First-principles data

We ran RPBE on W diffusion in bulk fcc Rh (remark: the same calculation in r2SCAN missed its lab check) and found that its activation enthalpy of diffusion, including any defect formation enthalpy is 3.90 eV. We ran GGA-PBEsol on hydrogen interfacial diffusion at the coincidence-lattice interface of Mo(110) against Ta-terminated WC-type TaN(0001) (coincidence-site match of 15:14 surface cells, θ = 0.4°, TaN strain 1.4%, -0.7%) (remark: the same calculation in r2SCAN missed its lab check; an idealized interface) and found that its activation energy for diffusion along [1̄11] (including any defect formation energy) is 0.76 eV, its activation energy for diffusion along [11̄2] (including any defect formation energy) is 0.76 eV, its change in diffusion activation energy from bulk to boundary (direction of lowest activation energy) is 0.59 eV and its difference between grain-boundary and bulk activation energies plus segregation energy (lowest-barrier direction) is -0.26 eV. When Pd diffusing along the Σ11 (113)[11̄0] STGB of fcc Ir is calculated with GGA-PBEsol (remark: the same calculation in r2SCAN missed its lab check), the activation energy for diffusion along [11̄0] (including any defect formation energy) is 2.93 eV, the activation energy for diffusion along [332̄] (including any defect formation energy) is 4.10 eV, the change in diffusion activation energy from bulk to boundary (direction of lowest activation energy) is -1.61 eV and the difference between grain-boundary and bulk activation energies plus segregation energy (lowest-barrier direction) is -1.84 eV. We ran r²SCAN on Cu diffusion along the Σ13 (510)[001] symmetric tilt grain boundary in fcc Al (remark: this method missed its lab check) and found that its activation energy for diffusion along [001] (including any defect formation energy) is 0.49 eV. We ran r²SCAN on S diffusion along the coincidence interface of Cu(001) with TiN(001) (coincidence-site match of 13:9 surface cells, θ = 33.7°, TiN strain 1.5%, 1.5%) (remark: this method missed its lab check; an idealized interface) and found that its activation energy for diffusion along [110] (including any defect formation energy) is 0.91 eV, its activation energy for diffusion along [1̄10] (including any defect formation energy) is 0.91 eV, its change in diffusion activation energy from bulk to boundary (direction of lowest activation energy) is -0.56 eV and its difference between grain-boundary and bulk activation energies plus segregation energy (lowest-barrier direction) is -2.06 eV. When C interface diffusion at the Cu(111) ∥ Mo(110) CSL interface (CSL-type match of 10:8 surface cells, in-plane rotation 5.3°, Mo strain 0.3% and -1.7%) is calculated with GGA-PBEsol (remark: the same calculation in r2SCAN missed its lab check; an idealized interface), the activation energy for diffusion along [1̄01] (including any defect formation energy) is 1.14 eV, the activation energy for diffusion along [12̄1] (including any defect formation energy) is 1.46 eV, the change in diffusion activation energy from bulk to boundary (direction of lowest activation energy) is -0.06 eV and the difference between grain-boundary and bulk activation energies plus segregation energy (lowest-barrier direction) is -2.03 eV. We ran r²SCAN on Ti diffusion along the coincidence interface of Mo(001) with TiN(001) (coincidence-site match of 8:9 surface cells, θ = 45°, TiN strain -0.7%, -0.7%) (remark: this method missed its lab check; an idealized interface) and found that its activation energy for diffusion along [010] (including any defect formation energy) is 2.37 eV, its activation energy for diffusion along [1̄00] (including any defect formation energy) is 2.37 eV, its change in diffusion activation energy from bulk to boundary (direction of lowest activation energy) is -2.19 eV and its difference between grain-boundary and bulk activation energies plus segregation energy (lowest-barrier direction) is -2.44 eV. When Si diffusion along the Σ17 (530)[001] symmetric tilt grain boundary in bcc Mo is calculated with r²SCAN (remark: this method missed its lab check), the activation energy for diffusion along [001] (including any defect formation energy) is 2.06 eV, the activation energy for diffusion along [35̄0] (including any defect formation energy) is 2.72 eV, the change in diffusion activation energy from bulk to boundary (direction of lowest activation energy) is -2.18 eV and the difference between grain-boundary and bulk activation energies plus segregation energy (lowest-barrier direction) is -2.81 eV.